Computed values

| Compound | Symmetry | System | Method | Workfunction [eV] |
|---|---|---|---|---|
| Al2Cu3Ti | P6_3/mmc | (10-10)-oriented surface, 7.1 Å thick film | LDA | 4.52 |
| CuNiLa2O6 | - | (11-20)-oriented film, with a thickness of about 11 Å | r2SCAN | 5.80 |